formula  system  functional  remark  result
the gas-phase reaction cyclo[C(CH2CH3)(SiCl3)CHCHCHCH] → cyclo[C(CHCH3)CHCHCHCH] + SiHCl3  -  PBE0-D3(BJ)  the same calculation in ωB97M-V missed its lab check on main-group barriers  transition-state enthalpy relative to reactants at 298 K, one step 297.2 kJ mol⁻¹; activation entropy of an individual reaction step at 298 K and 1 bar 0 J/(mol K)
gas-phase reaction GaH2(NHMe) → GaH3 + HN=CH2  -  ωB97M-V//PBE0-D3(BJ)  not checked against measurements  HTS − H_reactants at 298 K, single step 160.7 kJ mol⁻¹; single-step barrier height in Gibbs free energy at 298 K and 1 bar 163 kJ mol⁻¹; single-step barrier height in Gibbs free energy at 500 K and 1 bar 165 kJ mol⁻¹; single-step barrier height in Gibbs free energy at 700 K and 1 bar 167 kJ mol⁻¹
gas-phase reaction Ti(NEt2)4 → Ti(NHEt)(NEt2)3 + C2H4  -  PBE0-D3(BJ)  not checked against measurements  HTS − H_reactants at 298 K, single step 254.5 kJ mol⁻¹; one-step entropy change on activation at 298 K and 1 bar -8 J/(mol K)
WOF4 + SiH2Cl2 → WOClF3 + SiH2ClF (gas-phase ligand exchange)  -  ωB97M-V//ωB97X-D3(BJ)  not checked against measurements; part of the path wasn't followed, so the barrier may be higher  298 K activation enthalpy for the singlet channel measured from the separated-reactant asymptote 45.5 kJ mol⁻¹
gas-phase reaction Ta(CH3)3Cl2 → Ta(CH2)(CH3)Cl2 + CH4  -  r2SCAN-D4//PBE0-D3(BJ)  the same calculation in ωB97M-V missed its lab check on main-group barriers  transition-state enthalpy relative to reactants at 298 K, one step 152.2 kJ mol⁻¹
the gas-phase reaction ZrI4 + NH3 → ZrI3(NH2) + HI  -  CCSD(T)//PBE0-D3(BJ)  not checked against measurements; the barrier from the reactants' complex may be much higher  HTS − ΣH(separated reactants) at 298 K, one step 79.0 kJ mol⁻¹
gas-phase reaction cyclo[C(CH2CH3)(SiH3)CHCHCHCH] → cyclo[CH(CH2CH3)CHCHCHCH] + SiH2  -  CCSD(T)//PBE0-D3(BJ)  the same calculation in ωB97M-V missed its lab check on main-group barriers  transition-state enthalpy relative to reactants at 298 K, one step 278.4 kJ mol⁻¹
SiH3N(CH3)2 + Al(CH3)2Cl → SiH2ClN(CH3)2 + AlH(CH3)2 (gas-phase ligand exchange)  -  r2SCAN-D4//ωB97X-D3(BJ)  not checked against measurements; the saddle lies below the separated products  298 K activation enthalpy for the singlet channel measured from the separated-reactant asymptote 32.2 kJ mol⁻¹
gas-phase silylation Si(CH3)3(N(CH3)2) + Si2H6 → CH3Si(CH3)2SiH3 + SiH3N(CH3)2  -  PW6B95-D3(BJ)//ωB97X-D3(BJ)  not checked against measurements  298 K activation enthalpy for the singlet channel measured from the separated-reactant asymptote 165.3 kJ mol⁻¹
the gas-phase reaction InMe2(NEt2) → InMe2(NHEt) + C2H4  -  PBE0-D3(BJ)  not checked against measurements  HTS − H_reactants at 298 K, single step 248.3 kJ mol⁻¹; one-step entropy change on activation at 298 K and 1 bar -2 J/(mol K)
gas-phase reaction SiH3OCH(CH3)2 → SiHOCH(CH3)2 + H2  -  CCSD(T)//PBE0-D3(BJ)  the same calculation in ωB97M-V missed its lab check on main-group barriers  transition-state enthalpy relative to reactants at 298 K, one step 264.7 kJ mol⁻¹
the gas-phase reaction Hf(tBu)Cl3 → HfHCl3 + Me2C=CH2  -  ωB97M(2)//PBE0-D3(BJ)  not checked against measurements  HTS − H_reactants at 298 K, single step 131.4 kJ mol⁻¹
gas-phase insertion Si(CH3)3(N(CH3)2) + SiF2 → CH3N(CH3)Si(CH3)2SiF2CH3  -  PW6B95-D3(BJ)//ωB97X-D3(BJ)  the same calculation in ωB97M-V missed its lab check on activation energies  298 K activation enthalpy for the singlet channel measured from the separated-reactant asymptote 100.3 kJ mol⁻¹
gas-phase reaction Ga(OEt) → Ga(OH) + C2H4  -  CCSD(T)//PBE0-D3(BJ)  not checked against measurements  HTS − H_reactants at 298 K, single step 268.1 kJ mol⁻¹
gas-phase reaction Hf(MeCp)2Me(OMe) + H2O → Hf(MeCp)Me(OH)(OMe) + MeCpH  -  PBE0-D3(BJ)  not checked against measurements; the barrier from the reactants' complex may be much higher  HTS − ΣH(separated reactants) at 298 K, one step 69.9 kJ mol⁻¹; Eyring activation entropy of one step at 298 K and 1 bar, with separated reactants as reference -148 J/(mol K)
gas-phase reaction Si(OCH3)3(CH2CH2CH3) + SiH(OSiH3)3 → SiH(OCH3)2(CH2CH2CH3) + Si(OCH3)(OSiH3)3  second reactant: a molecular model of a hydride; surface modeled: silica  PBE0-D3(BJ)//ωB97X-D3(BJ)  not checked against measurements  298 K activation enthalpy for the singlet channel measured from the separated-reactant asymptote 68.3 kJ mol⁻¹
gas-phase reaction SiPh(OMe)3 + H2O → SiPh(OH)(OMe)2 + MeOH  -  ωB97M(2)//PBE0-D3(BJ)  not checked against measurements; the barrier from the reactants' complex may be much higher  HTS − ΣH(separated reactants) at 298 K, one step 95.1 kJ mol⁻¹
gas-phase reaction AsH2(NEt2) → AsH + HNEt2  -  CCSD(T)//PBE0-D3(BJ)  not checked against measurements; the products need a change of spin  HTS − H_reactants at 298 K, single step 167.1 kJ mol⁻¹
gas-phase reaction WF6 + Si(OH)2(OSiH3)2 → W(OSi(OH)(OSiH3)2)F5 + HF  second reactant: a molecular model of a geminal silanol; surface modeled: silica  PW6B95-D3(BJ)//ωB97X-D3(BJ)  not checked against measurements  298 K activation enthalpy for the singlet channel measured from the separated-reactant asymptote 49.5 kJ mol⁻¹
gas-phase reaction GaMe2(NMe2) → GaHMe2 + MeN=CH2  -  ωB97M-V//PBE0-D3(BJ)  not checked against measurements  HTS − H_reactants at 298 K, single step 165.6 kJ mol⁻¹; single-step barrier height in Gibbs free energy at 298 K and 1 bar 166 kJ mol⁻¹; single-step barrier height in Gibbs free energy at 500 K and 1 bar 166 kJ mol⁻¹; single-step barrier height in Gibbs free energy at 700 K and 1 bar 165 kJ mol⁻¹
gas-phase reaction HfCpCl3 + SiH(OSiH3)3 → Hf(Si(OSiH3)3)Cl3 + CpH  second reactant: a molecular model of a hydride; surface modeled: silica  r2SCAN-D4//ωB97X-D3(BJ)  not checked against measurements; the saddle lies below the separated products; another of the model's groups binds in the highest saddle, which may lie too low  298 K activation enthalpy for the singlet channel measured from the separated-reactant asymptote 228.0 kJ mol⁻¹
gas-phase reaction MoOF4 + C6H5OH → Mo(OC6H5)(OH)F4  second reactant: a molecular model of a phenolic hydroxyl; surface modeled: an oxidised carbon mask, or a resist  PBE0-D3(BJ)//ωB97X-D3(BJ) (ωB97X-V for some structures)  not checked against measurements  298 K activation enthalpy for the singlet channel measured from the separated-reactant asymptote 85.6 kJ mol⁻¹
gas-phase reaction W(NtBu)2(OiPr)2 → W(NtBu)2H(OiPr) + Me2CO  -  PBE0-D3(BJ)  not checked against measurements  HTS − H_reactants at 298 K, single step 158.6 kJ mol⁻¹; one-step entropy change on activation at 298 K and 1 bar -1 J/(mol K)
gas-phase reaction GaCl2(NEt2) → GaCl2(NHEt) + C2H4  -  r2SCAN-D4//PBE0-D3(BJ)  not checked against measurements  HTS − H_reactants at 298 K, single step 274.4 kJ mol⁻¹